When an arsenic-on-gallium antisite adjacent to a gallium monovacancy in zinc-blende gallium(III) arsenide (space group F$\bar{4}$3m) (charge 0, spin 1/2, about C1 symmetry, nucleus: As with 4 Ga at 2.46 to 2.48 Å, 4.06 Å from the atom with the most spin) is calculated with DD-PBE0 on HSE06 geometries (remark: probably depends on the cell's size; the isotropic part lacks core polarization), the A$_{iso}$(⁷⁵As) is 11.1 MHz and the axial hyperfine interaction parameter b for ⁷⁵As (where A∥ = a + 2b) is 16.7 MHz.